PBEsol run on ordered InP0.5As0.5 (I-42d, No. 122), (110) face, d_slab = 8.5 Å finished: γ_surf = 0.61 J/m2
PBEsol run on intermetallic TiPt3 (Cmmm, No. 65), neutral V_Pt (site 2 of 2), -0.5% biaxial strain in the (110) plane, 32-atom supercell (remark: doubtful) finished: density of states within about 0.4 eV of the Fermi energy = 0.528 states/eV per atom
PET-OMAD-S (machine-learned potential) run on wurtzite HgSe (P6_3mc, No. 186) finished: ΔEf = -0.20 eV per atom; vs measured: HgSe (F-43m): formation enthalpy -10.35 kcal/mol (298 K)
r2SCAN run on FeSi-type OsSi (P213), (001) surface, 4.7 Å film (remark: doubtful: it includes the strain energy of another functional's geometry) finished: γ_surf = 2.68 J/m2